Simulation summary

r²SCAN predicts that ordered Hf1.5Zr0.5Pt (P4mm) has an imaginary part of the interband dielectric function at 3 eV of 16 and an imaginary part of the interband dielectric function at 5 eV of 12.
r²SCAN gives La3Pt4Ga2 (C2/m) an imaginary part of the interband dielectric function at 0.5 eV of 82, an imaginary part of the interband dielectric function at 0.75 eV of 44, an imaginary part of the interband dielectric function at 1 eV of 32, an imaginary part of the interband dielectric function at 1.25 eV of 25, an imaginary part of the interband dielectric function at 1.5 eV of 19 and an imaginary part of the interband dielectric function at 2 eV of 13.
r²SCAN predicts that CaPd6Au2 (P42/mnm) has an imaginary part of the interband dielectric function at 3 eV of 11 and an imaginary part of the interband dielectric function at 5 eV of 6.1.
r²SCAN gives Pd5AlP (P4/mmm) an imaginary part of the interband dielectric function at 3 eV of 11 and an imaginary part of the interband dielectric function at 5 eV of 4.8.
r²SCAN predicts that SrRh4B4 (P42/n) has an imaginary part of the interband dielectric function at 3 eV of 14 and an imaginary part of the interband dielectric function at 5 eV of 7.7.
r²SCAN predicts that BaPdAuIn2 (P4/nmm) has an imaginary part of the interband dielectric function at 3 eV of 5.6 and an imaginary part of the interband dielectric function at 5 eV of 5.1.
r²SCAN predicts that LiPrGe (P-62m) has an imaginary part of the interband dielectric function at 3 eV of 12 and an imaginary part of the interband dielectric function at 5 eV of 8.3.
r²SCAN predicts that La2Ag3InGa4 (P-4m2) has an imaginary part of the interband dielectric function at 3 eV of 12 and an imaginary part of the interband dielectric function at 5 eV of 6.4.
r²SCAN gives Nd3Ga (Pm-3m) an imaginary part of the interband dielectric function at 0.5 eV of 31, an imaginary part of the interband dielectric function at 0.75 eV of 39, an imaginary part of the interband dielectric function at 1 eV of 29, an imaginary part of the interband dielectric function at 1.25 eV of 32, an imaginary part of the interband dielectric function at 1.5 eV of 37 and an imaginary part of the interband dielectric function at 2 eV of 31.
r2SCAN+rVV10 predicts that CaLa2GaN (P4/mmm) has an imaginary part of the interband dielectric function at 3 eV of 8.6 and an imaginary part of the interband dielectric function at 5 eV of 9.1.
r²SCAN gives YSc5Rh6 (Cmmm) an imaginary part of the interband dielectric function at 3 eV of 6.3 and an imaginary part of the interband dielectric function at 5 eV of 12.
r²SCAN gives Ca2AuGa3Al4 (P-4m2) an imaginary part of the interband dielectric function at 3 eV of 23 and an imaginary part of the interband dielectric function at 5 eV of 5.7.
r²SCAN gives TiNbIn2 (P4/mmm) an imaginary part of the interband dielectric function at 3 eV of 13 and an imaginary part of the interband dielectric function at 5 eV of 13.
r²SCAN gives SrCaGaAl (Amm2) an imaginary part of the interband dielectric function at 3 eV of 7.2 and an imaginary part of the interband dielectric function at 5 eV of 5.2.
r²SCAN predicts that Y2Au3InAl4 (P-4m2) has an imaginary part of the interband dielectric function at 3 eV of 14 and an imaginary part of the interband dielectric function at 5 eV of 6.3.
r2SCAN+rVV10 gives La2Ru (C2/m) an imaginary part of the interband dielectric function at 3 eV of 16 and an imaginary part of the interband dielectric function at 5 eV of 6.6.